## clean Rh(111) single-crystal surface, ordered monolayer of the amine C6H7N (R-NH2 → RNH2*, R = phenyl)
rev-vdW-DF2 results
remark: not checked against measurements; a small difference, which magnifies errors; at one density or more, not every molecule is bonded to the surface
reaction energy per additional molecule as coverage goes from 4.02 to 4.60 nm⁻² (negative if favourable): -0.7 eV

## bare RuAl(110) surface, ordered monolayer of the alkyne C20H38 (R-C≡CH → RCC* + ½ H2, R = octadecyl)
r²SCAN+rVV10 on rev-vdW-DF2 geometries results
remark: not checked against measurements; r2SCAN+rVV10's magnetism here may be an artefact; a small difference, which magnifies errors
reaction energy per additional molecule as coverage goes from 3.19 to 3.99 nm⁻² (negative if favourable): -4.4 eV
reaction energy per additional molecule as coverage goes from 3.99 to 5.32 nm⁻² (negative if favourable): -3.1 eV

## bare SnO$_{2}$(110) in the rutile structure, ordered monolayer of the alcohol C12H26O (R-OH → RO* + H*, R = dodecyl, H* on a surface anion)
rev-vdW-DF2 results
remark: not checked against measurements; sensitive to the slab's thickness; a small difference, which magnifies errors; at one density or more, protons moved, so the layer isn't quite the equation's product
reaction energy per additional molecule as coverage goes from 3.11 to 4.66 nm⁻² (negative if favourable): -1.6 eV

## bare monoclinic HfO2(-111), ordered monolayer of the carboxylic acid C7HF5O2 (R-COOH → RCOO* + H*, R = pentafluorophenyl, H* on a surface anion)
r²SCAN+rVV10 on rev-vdW-DF2 geometries results
remark: not checked against measurements; a small difference, which magnifies errors
reaction energy per additional molecule as coverage goes from 2.29 to 3.44 nm⁻² (negative if favourable): -3.0 eV

## bare tetragonal SrTiO3(001), SrO-ended, ordered monolayer of C6H6O (R-OH → RO* + H*, R = phenyl, H* on a surface anion)
optB88-vdW on rev-vdW-DF2 geometries results
remark: not checked against measurements; a small difference, which magnifies errors
reaction energy per additional molecule as coverage goes from 2.20 to 3.30 nm⁻² (negative if favourable): -1.7 eV
reaction energy per additional molecule as coverage goes from 3.30 to 4.95 nm⁻² (negative if favourable): -1.5 eV

## bare MgO(100), ordered monolayer of the thiol C4H10S (R-SH → RS* + H*, R = butyl, H* on a surface anion)
optB88-vdW on rev-vdW-DF2 geometries results
remark: not checked against measurements; a small difference, which magnifies errors; at one density or more, protons moved, so the layer isn't quite the equation's product
reaction energy per additional molecule as coverage goes from 3.25 to 3.79 nm⁻² (negative if favourable): -0.6 eV
reaction energy per additional molecule as coverage goes from 3.79 to 4.55 nm⁻² (negative if favourable): -1.3 eV

## clean Pt(111) single-crystal surface, ordered monolayer of the phosphonic acid C7H9O3P (R-PO(OH)2 → RPO3H* + ½ H2, R = benzyl)
optB88-vdW on rev-vdW-DF2 geometries results
remark: not checked against measurements; a small difference, which magnifies errors; at one density or more, includes a rearrangement of the surface
reaction energy per additional molecule as coverage goes from 3.75 to 4.28 nm⁻² (negative if favourable): -0.1 eV

## clean Ni(111) single-crystal surface, ordered monolayer of the thiol C6H6S (R-SH → RS* + ½ H2, R = phenyl)
optB88-vdW on rev-vdW-DF2 geometries results
remark: not checked against measurements; a small difference, which magnifies errors; at one density or more, a ring has leant over, and binds through its carbons
reaction energy per additional molecule as coverage goes from 3.21 to 3.85 nm⁻² (negative if favourable): -2.0 eV
reaction energy per additional molecule as coverage goes from 3.85 to 4.81 nm⁻² (negative if favourable): -2.0 eV